First-principles data

## N monomer on W(211)
DFT (PBEsol) results
minimum adatom–W distance at the TS of the lowest-barrier hop: 1.93 Å
transition-state height above the clean surface's topmost atom, for the lowest-barrier hop: 0.53 Å
q_Bader(TS), lowest-barrier hop: -1.25 e
adatom local spin magnetic moment, magnitude, by Hirshfeld analysis at the saddle of the minimum-barrier hop: 0.00 μB